Simulation summary

Within r2SCAN+rVV10, the reaction Mo(PhEt)2 → C16H19Mo* + H* (by C-H scission; Mo(PhEt)2 = bis(ethylbenzene)molybdenum) at a full inhibitor layer of 3-hexyne (bound by hexyne → C6H9* + ½ H2; 3.4 per nm²), less one molecule per cell, on pristine W(110) (A = 1.48 nm² per cell) (remark: not checked against measurements; a structure isn't fully relaxed) is found to have an energy of the transition state with respect to the separated reactants of -0.20 eV, an ETS(inhibited) − ETS(uninhibited), each at its best site of 3.70 eV and an energy change of reaction from isolated reactants to adsorbed products of -1.28 eV.

The reaction O-H* + Hf(NMe2)4 → O-Hf(NMe2)3* + HNMe2 (Hf(NMe2)4 = tetrakis(dimethylamido)hafnium) at a full inhibitor layer of bis(dimethylamino)dimethylsilane (bound by SiMe2(NMe2)2 + H* → SiC4H12N* + C2H7N; 2.0 per nm²), less one molecule per cell, on β-Si3N4(0001) with 6.0 OH and 6.0 NH per nm² (1.50 nm² cell) was studied in r2SCAN+rVV10 (remark: not checked against measurements; an unconfirmed saddle; the slab has a lower form), where its energy of the transition state with respect to the separated reactants equals -1.15 eV, its activation barrier from the adsorbed state equals 0.01 eV and its ETS(inhibited) − ETS(uninhibited), each at its best site equals -0.19 eV.

Within rev-vdW-DF2//r2SCAN+rVV10, the reaction MoCl5 → MoCl4* + Cl* at a full inhibitor layer of butylphosphonic acid (bound by BuPO3H2 + OH* → PC4H10O3* + H2O; 5.4 per nm²) on amorphous Al2O3 with 7.2 OH per nm² (1.11 nm² cell) (remark: not checked against measurements; from a constrained structure, not a true saddle; one patch of a glass that a learned potential made; the reference layer relaxed to a lower form; the slab has a lower form) is found to have an energy of the transition state with respect to the separated reactants of 9.24 eV, an activation barrier from the adsorbed state of 9.70 eV and an ETS(inhibited) − ETS(uninhibited), each at its best site of 10.65 eV.

Within ωB97M-V//r2SCAN+rVV10, the reaction O-H* + Ru(tmm)(CO)3 → O-Ru(CO)3(tmm·H)* (Ru(tmm)(CO)3 = tricarbonyl(trimethylenemethane)ruthenium) at a full inhibitor layer of tris(dimethylamino)(methyl)silane (bound by SiMe(NMe2)3 + H* → SiC5H15N2* + C2H7N; 1.4 per nm²) on amorphous SiO2 film surface with an areal OH density of 4.1/nm² (A = 1.45 nm² per cell) (remark: not checked against measurements; from a constrained structure, not a true saddle; one patch of a glass that a learned potential made; the slab has a lower form) is found to have an energy of the transition state with respect to the separated reactants of 0.95 eV, an activation barrier from the adsorbed state of 1.64 eV and an ETS(inhibited) − ETS(uninhibited), each at its best site of 0.81 eV.

The reaction Ru(EtCp)2 → C14H17Ru* + H* (by C-H scission; Ru(EtCp)2 = bis(ethylcyclopentadienyl)ruthenium) at a full inhibitor layer of (dimethylamino)trimethylsilane (bound by SiMe3(NMe2) → SiC5H14N* + ½ H2; 1.9 per nm²), less one molecule per cell, on pristine Ru(0001) (A = 1.57 nm² per cell) was studied in optB88-vdW//r2SCAN+rVV10 (remark: not checked against measurements; an unconfirmed saddle), where its energy of the transition state with respect to the separated reactants equals -0.91 eV and its ETS(inhibited) − ETS(uninhibited), each at its best site equals 0.77 eV.

Within r2SCAN+rVV10, the reaction O-H* + HfCp(NMe2)3 → O-Hf(C5H5)(NMe2)2* + HNMe2 (HfCp(NMe2)3 = (cyclopentadienyl)tris(dimethylamido)hafnium) at a full inhibitor layer of methanethiol (bound by MeSH + OH* → CH3S* + H2O; 3.3 per nm²) on amorphous HfO2 film surface with an areal OH density of 6.7/nm² (A = 1.19 nm² per cell) (remark: not checked against measurements; a spectator ligand has slipped on or left its metal; one patch of a glass that a learned potential made; the top may be a constrained point on the way into the layer) is found to have an energy of the transition state with respect to the separated reactants of 0.78 eV, an activation barrier from the adsorbed state of 1.80 eV and an ETS(inhibited) − ETS(uninhibited), each at its best site of 2.51 eV.